Calculated properties

With DFT-r2SCAN, we obtain for orthorhombic Ca6Pd5Cu (Immm) an average net Bader charge per Ca atom of 1.33 e, an average net Bader charge per Pd atom of -1.40 e and an average net Bader charge per Cu atom of -0.98 e.

Calculations on Ta2Co3Ni3 (Pmmm) with DFT-r2SCAN yield a theoretical band gap including spin-orbit coupling of 0.00 eV.

With r2SCAN+rVV10 shifted to the HSE06 gap, we obtain for orthorhombic Y3GaTe6 (Cmc2_1) a long-wavelength index of refraction of 2.99, a high-frequency dielectric constant of 8.93, a n at 589 nm of 3.54, a long-wavelength birefringence of 0.070, a 589 nm birefringence of 0.246 and an E_onset (direct absorption, α = 1/μm) of 1.64 eV.

With DFT-r2SCAN, we obtain for orthorhombic AgAu14Ga (Amm2) a theoretical energy gap of 0.0 eV.

Calculations on tetragonal LiHfON (P4/mmm) with DFT-r2SCAN yield an E_hull of 36 meV/atom, a crystal binding energy relative to isolated atoms of 6.25 eV per atom, a ρ of 8.74 g/cm3 and an E_form (SOC) of -2.356 eV per atom.

Calculations on hexagonal LaMn6Sn4Ge2 (P6/mmm) with DFT-r2SCAN yield a lanthanum electric field gradient (V_zz) of 2.14 ×10²¹ V/m², an asymmetry parameter η of the La EFG tensor of 0.00, an absolute value of eQV_zz/h at the lanthanum nucleus of 10.7 MHz, a highest nuclear quadrupole resonance frequency of lanthanum of 2.28 MHz, a manganese electric field gradient (V_zz) of -2.59 ×10²¹ V/m² and an asymmetry parameter η of the Mn EFG tensor of 0.12.

Calculations on tetragonal SrLaAlO4 (I4mm) with DFT-r2SCAN yield an absolute value of eQV_zz/h at the lanthanum nucleus of 50.0 MHz, a highest nuclear quadrupole resonance frequency of lanthanum of 10.7 MHz, an aluminum electric field gradient (V_zz) of 1.30 ×10²¹ V/m², an asymmetry parameter η of the Al EFG tensor of 0.00, an absolute value of eQV_zz/h at the aluminum nucleus of 4.62 MHz and a highest nuclear quadrupole resonance frequency of aluminum of 1.39 MHz.

Calculations on monoclinic CsNpBS4 (P2_1/m) with DFT-r2SCAN yield a B–S nearest-neighbor distance of 1.91 angstrom, a Np–S nearest-neighbor distance of 2.67 angstrom and a Cs–S nearest-neighbor distance of 3.44 angstrom.